At the r2SCAN level, trigonal Pd2Al3 (space group P-3m1) (D513, (0001) plane sheared toward [-12-10], other stresses relaxed) (remark: the indices depend on the axes' setting, which may be turned 180° about c from the usual one) shows a lowest phonon frequency on a small supercell's q-grid at shear strain γ = 17.5% (zone-center acoustic modes omitted, negative for an unstable mode) of 2.32 THz.
According to r2SCAN, rhombohedral PtCoO2 (space group R-3m) (delafossite structure, in shear on (0001) along [0-110], other stresses relaxed) (remark: run without spin, though a magnetic state lies lower at the highest stress) has a lowest phonon frequency on a small supercell's q-grid at shear strain γ = 35% (zone-center acoustic modes omitted, negative for an unstable mode) of 2.84 THz.
According to r2SCAN, GeTe (space group R3m) (polar rhombohedral structure, in uniaxial strain normal to (10-10), lateral lattice held) has a lowest vibrational frequency of a small supercell strained 3% in tension (rigid translations removed, imaginary shown as negative) of 1.28 THz.
At the r2SCAN+rVV10 level, hexagonal BN (space group P63/mmc) (hexagonal layered structure, (0001) plane sheared in [2-1-10], with the other stresses fully relaxed) shows a lowest phonon frequency on a small supercell's q-grid at shear strain γ = 8.8% (zone-center acoustic modes omitted, negative for an unstable mode) of 1.19 THz.
According to r2SCAN, tetragonal ZrAl3 (space group I4/mmm) (DO₂₃, stretched along [110] with transverse and shear stresses relaxed) has a lowest vibrational frequency of a small supercell strained 15% in tension (rigid translations removed, imaginary shown as negative) of 0.92 THz.
At the r2SCAN level, hexagonal Ru (space group P63/mmc) (shear plane (0001), shear direction [2-1-10], remaining stresses zero) shows a lowest phonon frequency on a small supercell's q-grid at shear strain γ = 7% (zone-center acoustic modes omitted, negative for an unstable mode) of 2.74 THz.
At the r2SCAN level, cubic SiC (space group F-43m) (biaxial tension, εxx = εyy, σzz = 0, z ⊥ (110)) shows a minimum phonon frequency over q-points commensurate with a small supercell at a biaxial strain of 14% (excluding acoustic modes at Γ, imaginary given as negative) of 6.89 THz.
According to r2SCAN, cubic GaN (space group F-43m) (under [100] uniaxial tensile stress) (remark: past the first instability in r2SCAN) has a lowest vibrational frequency of a small supercell strained 35% in tension (rigid translations removed, imaginary shown as negative) of -5.91 THz and a lowest vibrational frequency of a small supercell strained 37.5% in tension (rigid translations removed, imaginary shown as negative) of -8.72 THz.
According to r2SCAN, ZrN (space group Fm-3m) (in compression along [110], other stresses relaxed) has a lowest phonon frequency at 14% compressive strain (small-supercell wavevectors, translational modes excluded, negative if imaginary) of 4.04 THz and a lowest phonon frequency at 20% compressive strain (small-supercell wavevectors, translational modes excluded, negative if imaginary) of 4.14 THz.
At the r2SCAN+rVV10 level, HfS2 (space group P-3m1) (1T polytype, in tension along [2-1-10], other stresses relaxed) (remark: past the first instability in r2SCAN+rVV10) shows a lowest vibrational frequency of a small supercell strained 15% in tension (rigid translations removed, imaginary shown as negative) of -1.04 THz and a lowest vibrational frequency of a small supercell strained 22.5% in tension (rigid translations removed, imaginary shown as negative) of -3.91 THz.
According to r2SCAN, tetragonal TaAl3 (space group I4/mmm) (D0₂₂, ideal shear in the (110)[1-10] system, relaxed (other stresses zero)) (remark: past the first instability in r2SCAN) has a lowest phonon frequency on a small supercell's q-grid at shear strain γ = 17.5% (zone-center acoustic modes omitted, negative for an unstable mode) of -1.32 THz.
According to r2SCAN, VAl3 (space group I4/mmm) (D022 structure, in shear on (001) along [010], other stresses relaxed) has a lowest phonon frequency on a small supercell's q-grid at shear strain γ = 14% (zone-center acoustic modes omitted, negative for an unstable mode) of 3.39 THz and a lowest phonon frequency on a small supercell's q-grid at shear strain γ = 21% (zone-center acoustic modes omitted, negative for an unstable mode) of 0.41 THz.
At the r2SCAN level, orthorhombic HfSi2 (space group Cmcm) (C49 structure with c < a < b, shearing of (100) planes toward [001], other stresses fully relaxed) (remark: past the first instability in r2SCAN) shows a lowest phonon frequency on a small supercell's q-grid at shear strain γ = 14% (zone-center acoustic modes omitted, negative for an unstable mode) of -0.44 THz and a lowest phonon frequency on a small supercell's q-grid at shear strain γ = 21% (zone-center acoustic modes omitted, negative for an unstable mode) of -2.53 THz.